{"formula": "reaction Ru(Me-amd)2* + O* → Ru(CH3NC(CH3)NCH2)(Me-amd)* + OH* on Ru(10-11)", "case": "Me-amd: N,N'-dimethylacetamidinate", "xc": "rev-vdW-DF2", "C-H distance in the transition state (breaking bond) [Å]": 1.60, "H-O distance in the transition state (forming bond) [Å]": 1.09, "magnitude of the transition state's imaginary frequency (rigid slab) [cm-1]": 623, "net Bader charge on the adsorbate in the transition state [e]": -1.41, "zero-point correction to the forward barrier [eV]": -0.14}